Calculated properties

1. Mo₂C (space group Pbcn, #60), dissolved Y, rich limits from the elemental reference phases or the onset of spontaneous vacancy formation, neglecting secondary compound phases: RPBE on r2SCAN geometries (remark: the same calculation in r2SCAN missed its lab check) activation energy for Mo-vacancy-mediated diffusion at equilibrium under Mo-rich conditions, referenced to the most stable site 4.83 eV, equilibrium E_a for Mo-vacancy-assisted diffusion from the ground-state site, C-rich 4.55 eV
2. clean m-WO₃(001), etch step COF2(g) → COF (on 1 O) + F (on 1 W) (COF2 breaking its C-F bond), 1.08 nm² surface cell: transition-state theory on HSE06-D3(BJ)//r2SCAN+rVV10 (remark: not checked against measurements) log10 of the pseudo-first-order rate constant in s⁻¹ per free site, from the gas at 1 Torr and 25 °C -14.8, log10 of the pseudo-first-order rate constant in s⁻¹ per free site, from the gas at 1 Torr and 250 °C -8.3, log10 of the pseudo-first-order rate constant in s⁻¹ per free site, from the gas at 1 Torr and 600 °C -4.7, log10 k (k in s⁻¹) at 25 °C, starting from the adsorbed state -12.8, log10 k (k in s⁻¹) at 250 °C, starting from the adsorbed state -2.3, log10 k (k in s⁻¹) at 600 °C, starting from the adsorbed state 3.4
3. the gas-phase protolysis SiCl(CH3)(OCH3)2 + CH3OH → SiCl(OCH3)3 + CH4: CCSD(T)//ωB97X-D3(BJ) (remark: the same calculation in ωB97M-V missed its lab check on activation energies) ΔH‡(298 K) relative to separated reactants on the singlet surface 158.9 kJ mol⁻¹
4. initially bare Ir(100), after adsorbing 6.8 Cl per nm², removal of one surface atom as IrCl3(g), 1.18 nm² cell: RPBE//r2SCAN+rVV10 (remark: not checked against measurements; an upper bound) lowest removal energy found among the sites, with any ligands supplied by the surface 5.16 eV
5. α-cristobalite SiO2(101) with 4.9 single silanols per nm², band of the O-H stretch of weakly hydrogen-bonded OH bonded to Si (one mode per cell) at the reacting site after the step O-H* + SiH2I2 → O-SiH2I* + HI, 1.6 nm² cell: r2SCAN+rVV10 (remark: such values missed their lab check in r2SCAN+rVV10; the product may have lower forms) harm. freq. 3694 1/cm, harmonic frequency with H replaced by D 2691 1/cm
6. ZrF₄ + HBr → ZrBrF₃ + HF (gas-phase protonolysis): PBE0-D3(BJ)//ωB97X-D3(BJ) (remark: the same calculation in ωB97M-V missed its lab check on activation energies; the saddle lies below the separated products) ΔH‡(298 K) relative to separated reactants on the singlet surface 9.7 kJ mol⁻¹
7. Cl diffusion along the coincidence interface of Cu(111) with N-terminated wurtzite AlN(000-1), 13:9 surface unit cells, twist angle 13.9°, in-plane strain in AlN of -2.2% and -2.2%: r²SCAN (remark: this method missed its lab check; an idealized interface; the cell's two interfaces act on each other across the thin layer) Cl–V pair migration energy along [-101] (Cu sites) 1.17 eV, Cl–V pair migration energy along [1-21] (Cu sites) 1.17 eV, diffusion barrier of the Cl interstitial or interstitialcy along [-101] 0.72 eV, diffusion barrier of the Cl interstitial or interstitialcy along [1-21] 0.72 eV
8. Mg₃CdTe₄ (space group P-43m, #215), point defect H_{Te}, chemically ordered alloy: HSE06 H–Mg nearest-neighbour bond length for charge +1 1.91 Å, H dopant offset from the lattice site at q = +1 1.03 Å, H–Mg nearest-neighbour bond length for charge -1 1.85 Å, H dopant offset from the lattice site at q = -1 1.58 Å
9. amorphous In-Zn-O with In:Zn = 5:1, O atom (bonded to 3 In and 2 Zn; 3.97 Å from the defect) at two interstitial H from a split H2 (charge 0; as one H on metal and a hydroxyl; the metals nearest to either H are In at 1.8 Å, Zn at 2.3 Å, In at 2.6 Å, In at 2.8 Å and In at 3.2 Å): r²SCAN (remark: not checked against measurements; a learned potential made the glass; with the core hole its sign may differ) initial-state ΔBE(O 1s) vs. the O mean in the defect-free film 0.12 eV, initial-state ΔBE(O 1s) vs. the same atom without the defect 0.00 eV
10. Mo atom inserted into amorphous Na₂Si₂O₅, E_F halfway between the valence and conduction band edges: r2SCAN+rVV10 on r2SCAN geometries (remark: not checked against measurements; a learned potential made the glass; a higher charge may be more stable) most stable charge state 2 e
11. slab model of the monoclinic Hf₀.₅Zr₀.₅O₂ (001) surface (P21/c, free-standing, 6 cation layers), 2×1 cell with Hf and Zr in alternating planes, unpassivated surfaces, 2 Y replacing Hf and 1 O vacancy per 53-Å² cell, dopants in cation layer 2 counted from the side with the lower vacuum level before doping: one-shot HSE06 on r2SCAN+rVV10 orbitals and geometries (remark: the same calculation in r2SCAN+rVV10 missed its lab check) segregation energy of Y dopants from mid-film sites (negative if energetically favourable) -0.149 eV per Y
12. CdTe, point defect Sn_{Cd}, most stable geometry for each charge state: r²SCAN (remark: not checked against measurements) (+1/0) donor level above the valence band 0.68 eV, shift per unit pressure of the (+1/0) defect level measured from the valence band edge, E_T − E_V 21 meV/GPa, pressure coefficient of E_C − ε(+1/0) 59 meV/GPa; vs lab value: CdTe (F-43m): defect level below the conduction band 0.85 eV (for Sn, deep donor, Cd site)
13. reaction AlH(CH₃)₂* → Al(CH₃)₂* + H* on Al-terminated RuAl(100) precovered with 2.5 (EtCp) per nm², surface cell area 1.61 nm²: RPBE//rev-vdW-DF2 (remark: the layer rearranges into a higher form than its reference, and a lower one may exist; the search may have missed a lower arrangement of the layer; the clean surface's cell may differ in width) change in transition-state energy from the clean surface, with both energies relative to the gas 2.07 eV
14. HfN (space group Fm-3m, #225), Sb diffusion via vacancies, on the Hf sublattice, in a pair with one Hf vacancy: r²SCAN (remark: not checked against measurements; activation energies built on it missed their lab check) activation energy for migration in three dimensions 4.38 eV, peak energy of the highest impurity–vacancy exchange step, measured from the most strongly bound impurity–vacancy pair 4.38 eV
15. interstitial O near the Al₂O₃/As-terminated In₀.₅Ga₀.₅As(001) interface, 0.2 Å into the In0.5Ga0.5As from interface 1, the upper As-terminated (001) face of In0.5Ga0.5As against Al2O3, bonded to 1 Al + 1 As at charge +2, bonded to 1 Al + 1 As at charge 0, Fermi level at the VBM of In0.5Ga0.5As, against O2 molecules: r²SCAN (remark: one site in one model; includes a wider rearrangement of the stack; not checked against measurements) ΔH_f (q = +1) -2.42 eV, ΔH_f (q = 0) -2.76 eV
16. H in place of one Si atom 3.5 Å below the Ni-terminated δ-Ni2Si(100) surface, axes b < a < c, H sits at the side of the vacancy, whose formation is included: r2SCAN+rVV10 on rescaled rev-vdW-DF2 geometries (remark: the same calculation in rev-vdW-DF2 missed its lab check on pure metals; the clean slab may be magnetic) E_f(H_Si) with μ_H = ½ E(H₂, g) and μ_Si from bulk Si 2.08 eV